With DFT-HSE06, we obtain for V_O with 2 N substituting for 2 adjacent O, near the amorphous HfO₂/amorphous In₂O₃ interface (at a depth of 1.0 Å in amorphous HfO₂ from interface 1) (remark: one site in one model; involves a charge at which two N have bonded as N2 or its anion; the defect moves or rebonds away from this site; its depth differs with its charge; this method missed its lab check) an A_iso(14N) of the atom with the highest spin population, q = +5 of 19.2 MHz.

With DFT-HSE06, we obtain for an O vacancy with added N near the Al₂O₃/GaN(0001) interface (depth 0.8 Å in a-Al₂O₃ from interface 1 with the Ga face (0001) of GaN) (remark: one site in one model; this method missed its lab check) an A_iso(14N) of the atom with the highest spin population, q = 0 of 29.1 MHz.

With DFT-HSE06, we obtain for defect complex of an oxygen vacancy and an added nitrogen atom near the a-HfO₂/a-InGa₃Zn₂O₈ heterointerface (at a depth of 1.0 Å in amorphous HfO₂ from interface 1) (remark: one site in one model; the defect moves or rebonds away from this site; this method missed its lab check) an A_iso(14N) of the atom with the highest spin population, q = +4 of 33.8 MHz.

With DFT-HSE06, we obtain for substitutional N on an O site near the amorphous Al₂O₃/amorphous InGaZnO₄ interface (5.2 Å from interface 2 in a-Al₂O₃, coordinated by 3 Al) (remark: one site in one model; this method missed its lab check) an A_iso(14N) of the atom with the highest spin population, q = +4 of 47.7 MHz.

Calculations on an O vacancy with added NH near the interface of amorphous SiO2 on amorphous InGaZnO4 (model 2) (2.3 Å into the amorphous InGaZnO4 from interface 1) with DFT-HSE06 (remark: one site in one model; the passivant doesn't stay bonded at the defect; the defect moves or rebonds away from this site; this method missed its lab check) yield an A_iso(14N) of the atom with the highest spin population, q = +5 of 42.3 MHz.

With DFT-HSE06, we obtain for gallium vacancy in the vicinity of the interface between a pseudomorphic Al₀.₂₅Ga₀.₇₅N layer and GaN(0001) (4.2 Å deep on the Al₀.₂₅Ga₀.₇₅N side of interface 1 with Ga-polar (0001) GaN, 4 N neighbours) (remark: one site in one model; the defect moves or rebonds away from this site; this method missed its lab check) an A_iso(14N) of the atom with the highest spin population, q = +4 of 30.6 MHz.

With DFT-HSE06, we obtain for substitutional N on an O site near the amorphous HfO₂/amorphous In₃GaZn₂O₈ interface (site with 3 In and 1 Zn neighbors in amorphous In₃GaZn₂O₈, 2.6 Å away from interface 1) (remark: one site in one model; its depth differs with its charge; this method missed its lab check) an A_iso(14N) of the atom with the highest spin population, q = +4 of 54.7 MHz.

Calculations on a regular N atom (as a self-trapping site) near the interface of SiO2 on Si3N4 (6.2 Å from interface 2 in a-Si₃N₄, coordinated by 3 Si) with DFT-HSE06 (remark: one site in one model; the carrier is trapped on other atoms nearby; this method missed its lab check) yield an A_iso(14N) of the atom with the highest spin population, q = +1 of 31.2 MHz.